formula, space group, theory, shear modulus G [GPa], elastic modulus [GPa]
monoclinic MgSi16O32, "P2/m, #10", r²SCAN, 21, 47